Computed values

BaGdO2 (10-11) (R-3m), outermost layer a half-occupied layer of Gd, subsurface O by r²SCAN → surface energy γ 0.6 J/m2
Cu2ZnSiTe2S2 (C2), sulfur vacancy by r2SCAN with HSE06 band edges → E_ZPL (hole capture, initial charge -1) 1.10 eV, relaxation energy for hole capture in charge state -1 0.16 eV, ⟨ħω⟩ (h⁺ capture, initial q = -1) 21 meV, classical hole capture barrier (q = -1) 1.40 eV, peak emission energy Eem for hole capture at charge -1 (if radiative) 0.94 eV, PL band width W(300 K) for hole capture by the -1 state 0.22 eV
KClO3 (chlorate of potash) (Pnma), (100) surface, outermost layer O, subsurface Cl, from the bulk band edges by HSE06 → CBM depth below vacuum 0.2 eV
ZnTe (zinc telluride) (P63mc), copper substitutional on zinc, Wyckoff site 2b, x = 1/3, y = 2/3, z = 0.12 by r2SCAN+rVV10 with HSE06 band edges (remark: further charges may be stable) → acceptor ionization energy (0/−) 0.55 eV, (0/−) level's depth below the conduction band minimum 1.78 eV; vs observed: ZnTe (F-43m): defect level above the valence band 0.15 eV (for Cu, acceptor, Cu on Zn site)
NASICON-type NaSn2(PO4)3 (R-3c), aluminum substitutional on tin by r2SCAN with HSE06 band edges (remark: further charges may be stable) → unpaired-spin count for q = 0 1, unpaired-spin count for q = -1 0.00
CaV2O4 (001) (C2221), outermost layer CaO, subsurface O and, on the other side, outermost layer O, subsurface V by r2SCAN+U → mean surface energy γ 1.55 J/m2, energy of occupied surface states above the valence band maximum 0.33 eV, surface LUMO depth below the bulk conduction band minimum 0.22 eV, average isotropic surface stress (positive = tensile) -0.4 N/m
TiV15O24 (011) (P1), outermost layer 4 O, subsurface 4 V, 4 O and TiV3 by r²SCAN → electron work function 3.7 eV
4H-SiC (P63mc), Cl on C's site next to interstitial O by HSE06 → defect magnetic moment μ in the q = +3 state 0 μ_B, defect magnetic moment μ in the q = +1 state 0 μ_B, defect magnetic moment μ in the q = 0 state 1 μ_B, defect magnetic moment μ in the q = -1 state 0 μ_B